Simulation summary

With PBEsol, we obtain for Fe$_4$CoAl$_2$ intermetallic [R-3m, #166] a magnetic moment of 1.08 μB/atom.

With PBEsol, we obtain for Ti$_6$Ga$_2$O (titanium gallium oxide) [Fm-3m, #225] a K$_0$ of 149 GPa.

Calculations on O'3-NaNiO2 [C2/m] (+0.75% biaxial strain in the (001) plane) with LDA yield a computed E$_g$ of 0.00 eV.

Calculations on SrPbGeSe$_4$ [Ama2, #40] (+3.6% shear strain between [100] and [010]) with r²SCAN yield a photon energy at which the absorption coefficient reaches 10 μm⁻¹ of 2.427 eV, a reflectance R at λ = 589 nm of 29.84 %, an optical constant n at 589 nm of 3.404, a k (589 nm) of 0.103, an optical constant n at 193 nm of 1.783 and a k (193 nm) of 1.982.

With EAM (force field), we obtain for Ni$_5$Ag$_3$ intermetallic [Fmmm, #69] (-3.6% uniaxial strain along [100], other dimensions held) an E$_{strained}$ − E$_{unstrained}$ of 10.58 meV atom⁻¹ and a uniaxial stress (+ tensile, − compressive) of -7.272 GPa.

With GW (G₀W₀@HSE06), we obtain for BaPb2Te3 [P-3m1] (+1% biaxial strain in the (0001) plane) a computed E$_g$ of 1.94 eV.

Calculations on ordered Al$_{0.5}$Ga$_{0.5}$ [R-3m, #166] (-1% biaxial strain in the (0001) plane) with MACE-MPA-0 (machine-learned potential) yield a softest optical mode frequency at q = 0 (negative if unstable) of 77.74 cm⁻¹.

Calculations on MgV$_2$B$_6$ (magnesium vanadium boride) [P6/mmm, #191] with PBEsol yield a formation enthalpy of -0.56 eV atom⁻¹.

With HSE06, we obtain for Mg$_2$LaZnSb$_3$ (magnesium lanthanum zinc antimonide) [P6$_3$/mmc, #194] a volume of 30.2 Å3/atom.

Calculations on LaIn$_2$BiSe$_4$ (lanthanum indium bismuth selenide) [P2/m, #10] (+1.2% biaxial strain in the (010) plane) with AM05 yield a computed E$_g$ of 0.16 eV.

Calculations on Na9NTe3 [Pm-3m] with PBEsol+D3(BJ) yield a computed E$_g$ (direct) of 0.925 eV.

With TM, we obtain for MnGa$_2$BiO$_8$ (manganese gallium bismuth oxide) [Cmmm, #65] (on the lattice of MnGa2SbO8) a magnetic moment of 0.17 μB/atom.